Calculated properties

Crystal  Symmetry  System  lab value  Method  Remark  Result
NiTi2O5  Cmcm  -  -  r2SCAN+U  -  Λ_50 (r2SCAN+U phonon BTE, 300 K) 56.6 nm; 4-phonon to total scattering rate ratio τ_4ph⁻¹/τ_tot⁻¹ for heat-carrying modes (phonon BTE, r2SCAN+U, 300 K) 6.9 %
Zn2MnO3  Cmc21  -  -  HSE06+D3  -  mean atomic volume 12 Å^3/atom
Cd3Zn17O20  Pm  -  -  DFT-HSE06  -  theoretical band gap 2.2 eV
NaSi2As3  Cc  -  -  DFT-r2SCAN  -  mean atomic volume 23 Å^3/atom
Mg2HfZr3N6  P3m1  -  -  DFT-r2SCAN  -  crystal density 6.90 g/cm^3; E_hull (compound itself excluded from the hull) 180 meV per atom; cohesive energy 6.22 eV atom⁻¹; density of states at the Fermi level 0.29 per eV per atom
Li2BeSi5  P212121  temperature: 300  -  Boltzmann equation in PET-MAD, on a structure that the potential relaxed and DFT didn't  -  isotropic average of the lattice thermal conductivity κ_l at 300 K from MLP-based BTE calculations 1.38 W/m·K; maximum directional lattice thermal conductivity κ_lat at T = 300 K (BTE with MLIP force constants) 1.50 W/m·K; lowest directional lattice thermal conductivity at 300 K from the Boltzmann transport equation with a machine-learning interatomic potential 1.17 W/m·K; κ_L anisotropy (max/min) at 300 K from the phonon BTE with an ML potential 1.28; average lattice thermal conductivity without isotope scattering at 300 K from the Boltzmann transport equation with a machine-learned interatomic potential 1.39 W/m·K; avg. phonon linewidth/frequency (300 K, BTE, ML potential) 4.16 %
ordered NaInBiSb2.5As0.5  Pm  -  -  DFT-HSE06  -  theoretical direct band gap 0.59 eV
HgTa3O7F3  Amm2  -  -  a calculation of effective masses (r2SCAN on HSE06's structure, without spin-orbit coupling)  or more  maximum eigenvalue of the hole effective-mass tensor 50 m_0
La5Ge3N  P4/ncc  -  -  DFT-PBEsol  -  bulk modulus B 51 GPa
Ca2InPb  Fm-3m  (331) facet  -  DFT-r2SCAN  -  WF 3.2 eV
nitrogen(III) fluoride (NF3)  R3m  -  -  DFT-HSE06  -  theoretical direct band gap 9.04 eV
ScSiSe  P4/nmm  -  -  DFT-r2SCAN  -  net magnetic moment μ 0.0 Bohr magnetons per atom
rock salt scandium monoantimonide  Fm-3m  spin-orbit: if heavy  -  the Boltzmann equation for a metal (r2SCAN, scaled by Ziman's formula, with PBEsol's spin-orbit correction)  -  Ziman resistivity ρ_e-ph at T = 77 K (r²SCAN plus SOC correction, if any) 2.36 μΩ cm
Cs2Cd5Sb4  Cmcm  -  -  r2SCAN+rVV10  -  net magnetic moment μ 0.0 Bohr magnetons per atom
ordered TcGa0.5Al0.5Si  P4mm  (110) facet  -  DFT-r2SCAN  -  WF 4.3 eV
ordered CdSe0.25S0.75  I-42m  (110) facet  -  DFT-r2SCAN  -  E_surf 0.4 J m⁻²
trimanganese silicide (Mn3Si)  I4/mmm  -  Mn3Si (Fm-3m): formation enthalpy -114 kJ/mol (298 K)  DFT-r2SCAN  -  formation energy -0.3 eV atom⁻¹
ordered Cs0.5Li0.5BeI2Cl  P1  -  -  G₀W₀@r2SCAN  -  lowest direct QP gap from one-shot GW starting from r2SCAN 6.90 eV; lowest direct bandgap relative to the fundamental bandgap (one-shot GW from r2SCAN) 0.17 eV
ordered Ga0.25Al0.75Sb  I-42m  temperature: 300  -  Boltzmann equation in r2SCAN+rVV10  -  mean phonon thermal conductivity κ_ph at 300 K calculated using r2SCAN with van der Waals corrections 40.6 W/m·K; minimum over directions of the lattice thermal conductivity κ_l at 300 K from r2SCAN Boltzmann transport 39.38 W/m·K; ratio of largest to smallest principal lattice thermal conductivity at 300 K from the phonon Boltzmann equation at the r²SCAN level 1.05; average phonon linewidth-to-frequency ratio at 300 K from the Boltzmann transport equation with r2SCAN 0.35 %; Wigner coherence term as a fraction of the total lattice thermal conductivity at 300 K (r2SCAN, Boltzmann transport) 0.25 %
LuScGe2  Pmmn  -  -  DFT-r2SCAN  -  crystal density 7.57 g/cm^3; E_hull (compound itself excluded from the hull) 7 meV per atom; cohesive energy 4.91 eV atom⁻¹; density of states at the Fermi level 0.43 per eV per atom
LiHgGaTe3  C2221  -  -  r2SCAN+rVV10  -  crystal density 5.88 g/cm^3; E_hull (compound itself excluded from the hull) 6 meV per atom; cohesive energy 2.68 eV atom⁻¹
NiGa2  Fm-3m  (110) surface, no spin  -  DFT-PBEsol  -  E_surf 1.4 J m⁻²
Th3O4S  R-3m  (0001) facet  -  r2SCAN+rVV10  -  E_surf 1.2 J m⁻²
Ba6Ni5O15  R32  temperature: 300  -  Boltzmann equation in r2SCAN+U  -  mean relative phonon linewidth at 300 K (r2SCAN+U) 6.4 %; proportion of κ_lat carried by intermode tunnelling at 300 K calculated with r2SCAN+U 23 %